{"formula": "amorphous InGaZnO₄ (a-InGaZnO₄)", "case": "In atom (neighbours O at 2.11, 2.11, 2.12 and 2.17 Å; nearest metal Zn at 3.06 Å; 2.14 Å from the defect) at an O vacancy (charge +1; the missing O was bonded to 2 In, 1 Ga and 1 Zn; nearest metals In at 2.1 Å, In at 2.2 Å, Ga at 2.4 Å, Zn at 2.5 Å and In at 3.2 Å)", "xc": "DFT (r2SCAN)", "remark": "not checked against measurements; a learned potential made the glass; this method's Ga and In couplings were 30 to 70% too small in two measured radicals; the isotropic part lacks core polarization; this form is never the stable one in HSE06", "a_iso(¹¹⁵In) [MHz]": 1323, "smallest-magnitude principal value of the ¹¹⁵In hyperfine tensor [MHz]": 1275, "intermediate-magnitude principal value of the ¹¹⁵In hyperfine tensor [MHz]": 1280, "¹¹⁵In A-tensor principal value (largest by absolute value) [MHz]": 1416}
{"formula": "In-Ga-Zn oxide (amorphous, 4:1:1 metal atomic ratio)", "case": "In atom (neighbours O at 2.05, 2.06, 2.13, 2.24 and 2.55 Å; nearest metal In at 3.40 Å; 2.56 Å from the defect) at interstitial H (charge 0; as H on metal; nearest metals In at 2.2 Å, In at 2.6 Å, Ga at 2.6 Å, In at 2.7 Å and In at 3.0 Å)", "xc": "LAK on r2SCAN geometries", "remark": "a learned potential made the glass; the structure isn't a minimum in HSE06; the isotropic part lacks core polarization; this form is never the stable one in HSE06", "a_iso(¹¹⁵In) [MHz]": -87.7, "smallest-magnitude principal value of the ¹¹⁵In hyperfine tensor [MHz]": -84.7, "intermediate-magnitude principal value of the ¹¹⁵In hyperfine tensor [MHz]": -88.9, "¹¹⁵In A-tensor principal value (largest by absolute value) [MHz]": -89.7}
{"formula": "In-Ga-Zn oxide (amorphous, 1:1:2 metal atomic ratio)", "case": "In atom (neighbours O at 2.09, 2.16, 2.16, 2.31 and 2.57 Å; nearest metal Ga at 3.18 Å; 2.05 Å from the defect) with the most spin in its sphere at an O vacancy holding one H (charge 0; as H on metal; the missing O was bonded to 1 In, 1 Ga and 2 Zn; nearest metals In at 2.0 Å, In at 2.0 Å, Zn at 2.1 Å, Ga at 2.6 Å and Zn at 3.3 Å)", "xc": "DFT (r2SCAN)", "remark": "not checked against measurements; a learned potential made the glass; it may ionize in a larger cell; this method's Ga and In couplings were 30 to 70% too small in two measured radicals; the isotropic part lacks core polarization; this form is never the stable one in HSE06", "a_iso(¹¹⁵In) [MHz]": 1971, "smallest-magnitude principal value of the ¹¹⁵In hyperfine tensor [MHz]": 1923, "intermediate-magnitude principal value of the ¹¹⁵In hyperfine tensor [MHz]": 1928, "¹¹⁵In A-tensor principal value (largest by absolute value) [MHz]": 2063}
{"formula": "amorphous In-Ga oxide (In:Ga = 1:5)", "case": "In atom (neighbours O at 2.14, 2.16, 2.18, 2.20 and 2.25 Å; nearest metal Ga at 2.96 Å; 2.13 Å from the defect) with the most spin in its sphere at an O vacancy (charge +1; the missing O was bonded to 1 In and 2 Ga; nearest metals Ga at 2.1 Å, In at 2.1 Å, Ga at 2.6 Å, Ga at 2.9 Å and Ga at 3.4 Å)", "xc": "DFT (r2SCAN)", "remark": "not checked against measurements; a learned potential made the glass; it may ionize in a larger cell; this method's Ga and In couplings were 30 to 70% too small in two measured radicals; the isotropic part lacks core polarization; this form is never the stable one in HSE06", "a_iso(¹¹⁵In) [MHz]": 2830, "smallest-magnitude principal value of the ¹¹⁵In hyperfine tensor [MHz]": 2789, "intermediate-magnitude principal value of the ¹¹⁵In hyperfine tensor [MHz]": 2791, "¹¹⁵In A-tensor principal value (largest by absolute value) [MHz]": 2912}
{"formula": "a-InGaO (In:Ga = 2:1)", "case": "In atom (neighbours O at 2.09, 2.10, 2.12, 2.18 and 2.36 Å; nearest metal Ga at 2.89 Å; 5.04 Å from the defect) at an O vacancy (charge +1; the missing O was bonded to 2 In and 1 Ga; nearest metals Ga at 1.9 Å, In at 2.0 Å, In at 2.7 Å, In at 3.3 Å and In at 3.5 Å)", "xc": "DFT (r2SCAN)", "remark": "not checked against measurements; a learned potential made the glass; it may ionize in a larger cell; this method's Ga and In couplings were 30 to 70% too small in two measured radicals; the isotropic part lacks core polarization; this form is never the stable one in HSE06", "a_iso(¹¹⁵In) [MHz]": 184, "smallest-magnitude principal value of the ¹¹⁵In hyperfine tensor [MHz]": 180, "intermediate-magnitude principal value of the ¹¹⁵In hyperfine tensor [MHz]": 181, "¹¹⁵In A-tensor principal value (largest by absolute value) [MHz]": 190}
{"formula": "a-InZnO (In:Zn = 1:3)", "case": "In atom (neighbours O at 2.05, 2.09, 2.13, 2.31 and 2.45 Å; nearest metal Zn at 2.96 Å; 5.03 Å from the defect) at an O vacancy (charge +1; the missing O was bonded to 2 In and 2 Zn; nearest metals In at 1.8 Å, Zn at 2.3 Å, In at 2.6 Å, Zn at 3.2 Å and Zn at 3.3 Å)", "xc": "HSE06 on r2SCAN geometries", "remark": "not checked against measurements; a learned potential made the glass; it may ionize in a larger cell; this method's Ga and In couplings were 30 to 70% too small in two measured radicals; the isotropic part lacks core polarization; this form is never the stable one in HSE06", "a_iso(¹¹⁵In) [MHz]": 60.5, "smallest-magnitude principal value of the ¹¹⁵In hyperfine tensor [MHz]": 58.9, "intermediate-magnitude principal value of the ¹¹⁵In hyperfine tensor [MHz]": 59.3, "¹¹⁵In A-tensor principal value (largest by absolute value) [MHz]": 63.2}
{"formula": "a-InGaO (In:Ga = 1:1)", "case": "In atom (neighbours O at 2.12, 2.14, 2.22, 2.26, 2.29 and 2.40 Å; nearest metal In at 3.08 Å; 4.91 Å from the defect) at an O vacancy (charge +1; the missing O was bonded to 1 In and 2 Ga; nearest metals Ga at 1.7 Å, Ga at 1.8 Å, In at 2.5 Å, In at 3.5 Å and In at 3.8 Å)", "xc": "DFT (r2SCAN)", "remark": "not checked against measurements; a learned potential made the glass; this method's Ga and In couplings were 30 to 70% too small in two measured radicals; the isotropic part lacks core polarization; this form is never the stable one in HSE06", "a_iso(¹¹⁵In) [MHz]": 153, "smallest-magnitude principal value of the ¹¹⁵In hyperfine tensor [MHz]": 151, "intermediate-magnitude principal value of the ¹¹⁵In hyperfine tensor [MHz]": 151, "¹¹⁵In A-tensor principal value (largest by absolute value) [MHz]": 158}
{"formula": "In-Ga-Zn oxide (amorphous, 2:1:2 metal atomic ratio)", "case": "In atom (neighbours O at 2.10, 2.12, 2.17, 2.19 and 2.25 Å; nearest metal In at 3.24 Å; 2.22 Å from the defect) at an O vacancy (charge +1; the missing O was bonded to 2 In, 1 Ga and 1 Zn; nearest metals Zn at 1.9 Å, In at 2.2 Å, Ga at 2.4 Å, In at 2.6 Å and Zn at 3.1 Å)", "xc": "DFT (r2SCAN)", "remark": "not checked against measurements; a learned potential made the glass; it may ionize in a larger cell; this method's Ga and In couplings were 30 to 70% too small in two measured radicals; the isotropic part lacks core polarization; this form is never the stable one in HSE06", "a_iso(¹¹⁵In) [MHz]": 557, "smallest-magnitude principal value of the ¹¹⁵In hyperfine tensor [MHz]": 545, "intermediate-magnitude principal value of the ¹¹⁵In hyperfine tensor [MHz]": 547, "¹¹⁵In A-tensor principal value (largest by absolute value) [MHz]": 579}
{"formula": "a-InZnO (In:Zn = 1:2)", "case": "In atom (neighbours O at 2.06, 2.08, 2.15, 2.18 and 2.40 Å; nearest metal Zn at 3.03 Å; 3.04 Å from the defect) at interstitial H (charge 0; as H on metal; nearest metals Zn at 2.2 Å, In at 2.5 Å, In at 2.6 Å, In at 2.9 Å and Zn at 3.0 Å)", "xc": "DFT (r2SCAN)", "remark": "a learned potential made the glass; the structure isn't a minimum in HSE06; this method's Ga and In couplings were 30 to 70% too small in two measured radicals; the isotropic part lacks core polarization; this form is never the stable one in HSE06", "a_iso(¹¹⁵In) [MHz]": -41.5, "smallest-magnitude principal value of the ¹¹⁵In hyperfine tensor [MHz]": -40.4, "intermediate-magnitude principal value of the ¹¹⁵In hyperfine tensor [MHz]": -41.1, "¹¹⁵In A-tensor principal value (largest by absolute value) [MHz]": -43.0}
{"formula": "amorphous In-Ga-Zn oxide (In:Ga:Zn = 1:2:1)", "case": "In atom (neighbours O at 2.07, 2.19, 2.19, 2.20 and 2.21 Å; nearest metal Zn at 3.06 Å; 2.4 Å from the defect) at an O vacancy holding one H (charge 0; as H on metal; the missing O was bonded to 2 In and 1 Ga; nearest metals Zn at 1.7 Å, Ga at 1.9 Å, In at 2.4 Å, In at 2.5 Å and In at 3.8 Å)", "xc": "DFT (r2SCAN)", "remark": "not checked against measurements; a learned potential made the glass; it may ionize in a larger cell; this method's Ga and In couplings were 30 to 70% too small in two measured radicals; the isotropic part lacks core polarization; this form is never the stable one in HSE06", "a_iso(¹¹⁵In) [MHz]": 126, "smallest-magnitude principal value of the ¹¹⁵In hyperfine tensor [MHz]": 123, "intermediate-magnitude principal value of the ¹¹⁵In hyperfine tensor [MHz]": 124, "¹¹⁵In A-tensor principal value (largest by absolute value) [MHz]": 131}
{"formula": "amorphous In-Ga-Zn oxide (In:Ga:Zn = 2:3:1)", "case": "In atom (neighbours O at 2.10, 2.11, 2.15, 2.25, 2.29 and 2.63 Å; nearest metal Ga at 3.12 Å; 4.17 Å from the defect) at an O vacancy (charge +1; the missing O was bonded to 2 In and 1 Ga; nearest metals In at 1.7 Å, Ga at 1.8 Å, In at 2.5 Å, Ga at 2.9 Å and Zn at 3.0 Å)", "xc": "LAK on r2SCAN geometries", "remark": "not checked against measurements; a learned potential made the glass; the isotropic part lacks core polarization; this form is never the stable one in HSE06", "a_iso(¹¹⁵In) [MHz]": 71.7, "smallest-magnitude principal value of the ¹¹⁵In hyperfine tensor [MHz]": 66.9, "intermediate-magnitude principal value of the ¹¹⁵In hyperfine tensor [MHz]": 68.0, "¹¹⁵In A-tensor principal value (largest by absolute value) [MHz]": 80.2}
{"formula": "amorphous In-Ga-Zn oxide (In:Ga:Zn = 3:1:2)", "case": "In atom (neighbours O at 2.13, 2.13, 2.20 and 2.33 Å; nearest metal Zn at 3.07 Å; 2.05 Å from the defect) with the most spin in its sphere at an O vacancy (charge +1; the missing O was bonded to 3 In; nearest metals In at 2.1 Å, In at 2.3 Å, In at 3.0 Å, Zn at 3.4 Å and Zn at 3.4 Å)", "xc": "DFT (r2SCAN)", "remark": "not checked against measurements; a learned potential made the glass; it may ionize in a larger cell; this method's Ga and In couplings were 30 to 70% too small in two measured radicals; the isotropic part lacks core polarization; this form is never the stable one in HSE06", "a_iso(¹¹⁵In) [MHz]": 4277, "smallest-magnitude principal value of the ¹¹⁵In hyperfine tensor [MHz]": 4197, "intermediate-magnitude principal value of the ¹¹⁵In hyperfine tensor [MHz]": 4201, "¹¹⁵In A-tensor principal value (largest by absolute value) [MHz]": 4432}
{"formula": "a-InGaO (In:Ga = 1:2)", "case": "In atom (neighbours O at 2.05, 2.13, 2.14, 2.21, 2.34 and 2.41 Å; nearest metal In at 3.09 Å; 5.46 Å from the defect) at an O vacancy (charge +1; the missing O was bonded to 2 In and 1 Ga; nearest metals Ga at 1.9 Å, In at 2.1 Å, In at 2.7 Å, Ga at 3.5 Å and Ga at 3.5 Å)", "xc": "HSE06 on r2SCAN geometries", "remark": "not checked against measurements; a learned potential made the glass; this method's Ga and In couplings were 30 to 70% too small in two measured radicals; the isotropic part lacks core polarization; this form is never the stable one in HSE06", "a_iso(¹¹⁵In) [MHz]": 24.3, "smallest-magnitude principal value of the ¹¹⁵In hyperfine tensor [MHz]": 22.8, "intermediate-magnitude principal value of the ¹¹⁵In hyperfine tensor [MHz]": 23.0, "¹¹⁵In A-tensor principal value (largest by absolute value) [MHz]": 27.2}
{"formula": "In-Ga-Zn oxide (amorphous, 2:1:1 metal atomic ratio)", "case": "In atom (neighbours O at 2.10, 2.18, 2.18, 2.20, 2.29 and 2.39 Å; nearest metal In at 3.20 Å; 5.14 Å from the defect) at an O vacancy (charge +1; the missing O was bonded to 3 In and 1 Zn; nearest metals In at 1.9 Å, Zn at 2.2 Å, In at 2.3 Å, In at 2.4 Å and Ga at 3.3 Å)", "xc": "DFT (r2SCAN)", "remark": "not checked against measurements; a learned potential made the glass; this method's Ga and In couplings were 30 to 70% too small in two measured radicals; the isotropic part lacks core polarization; this form is never the stable one in HSE06", "a_iso(¹¹⁵In) [MHz]": 59.2, "smallest-magnitude principal value of the ¹¹⁵In hyperfine tensor [MHz]": 58.7, "intermediate-magnitude principal value of the ¹¹⁵In hyperfine tensor [MHz]": 58.7, "¹¹⁵In A-tensor principal value (largest by absolute value) [MHz]": 60.4}
{"formula": "In-Ga-Zn oxide (amorphous, 3:2:1 metal atomic ratio)", "case": "In atom (neighbours O at 2.11, 2.14, 2.19, 2.20, 2.21 and 2.38 Å; nearest metal Zn at 2.97 Å; 5.03 Å from the defect) at an O vacancy (charge +1; the missing O was bonded to 2 In and 2 Ga; nearest metals In at 2.1 Å, Ga at 2.3 Å, In at 2.3 Å, Ga at 2.4 Å and In at 3.0 Å)", "xc": "HSE06 on r2SCAN geometries", "remark": "not checked against measurements; a learned potential made the glass; it may ionize in a larger cell; this method's Ga and In couplings were 30 to 70% too small in two measured radicals; the isotropic part lacks core polarization; this form is never the stable one in HSE06", "a_iso(¹¹⁵In) [MHz]": 215, "smallest-magnitude principal value of the ¹¹⁵In hyperfine tensor [MHz]": 214, "intermediate-magnitude principal value of the ¹¹⁵In hyperfine tensor [MHz]": 214, "¹¹⁵In A-tensor principal value (largest by absolute value) [MHz]": 218}
{"formula": "a-InZnO (In:Zn = 2:1)", "case": "In atom (neighbours O at 2.05, 2.12, 2.18, 2.29, 2.31 and 2.54 Å; nearest metal In at 3.23 Å; 4.47 Å from the defect) at an O vacancy (charge +1; the missing O was bonded to 4 In; nearest metals In at 1.7 Å, In at 2.4 Å, In at 2.5 Å, In at 2.8 Å and Zn at 3.6 Å)", "xc": "DFT (r2SCAN)", "remark": "not checked against measurements; a learned potential made the glass; it may ionize in a larger cell; this method's Ga and In couplings were 30 to 70% too small in two measured radicals; the isotropic part lacks core polarization; this form is never the stable one in HSE06", "a_iso(¹¹⁵In) [MHz]": 59.4, "smallest-magnitude principal value of the ¹¹⁵In hyperfine tensor [MHz]": 58.1, "intermediate-magnitude principal value of the ¹¹⁵In hyperfine tensor [MHz]": 58.7, "¹¹⁵In A-tensor principal value (largest by absolute value) [MHz]": 61.5}